Simulation summary

1. Au substituting for Si at the Σ19 (331)[1-10] symmetric tilt grain boundary in diamond-cubic Si, q = 0, areal solute density of 1 per 0.97 nm²: HSE06 hybrid DFT (remark: not checked against measurements) segregation energy from a substitutional site in bulk Si (negative if bound) (most stable site) -0.68 eV